| formula | symmetry | system | method | remark | result | experimental value |
|---|---|---|---|---|---|---|
| Mo3WS8 | Imm2 | - | PET-OMat-S+D3(BJ) (machine-learned potential) | without LO-TO splitting | top optical phonon 459 cm-1 | - |
| ZrTi5N6 | C2/m | - | PET-OMat-S (machine-learned potential) | - | bulk modulus 259 GPa | - |
| InGaSe2 | P3m1 | - | PBE+D3(BJ) | - | mean electron mass 0.09 m_e | - |
| B1 indium nitride | - | in the unit cell of HfN | PBE | - | Poisson's ratio (Hill average) 0.285; longitudinal speed of sound in a polycrystal 6.937 km/s; transverse speed of sound in a polycrystal 3.805 km/s; elastic Debye temperature 557.0 K | unstrained InN (P63mc): Debye temperature = 660 K (calorimetric, fit over narrow temperature range, heat capacity Debye fit) |